DFT results

compound & symmetry & case & functional & remark & result \\
\hline
AgRbO2 & No. 15 & - & HSE06 hybrid DFT & - & unit cell dimension a 7.008 Å; unit-cell edge length b 9.256 Å; cell parameter along the c axis 5.808 Å \\
Co3MnHf2 & No. 166 & - & MACE-MPA-0 (machine-learned potential) & - & cell volume per atom 13.9 A^3/atom \\
Cr5V3 & No. 65 & neutral chromium monovacancy (site 1 of 3), V-rich environment, 32 atoms per supercell & DFT (PBEsol) & - & ΔE_f 4.04 eV \\
VMgI4 & No. 10 & atomically thin sheet, 1-layer slab & HSE06+D3 & doubtful & hole conductivity effective mass (directional harmonic mean) 3.026 m0 \\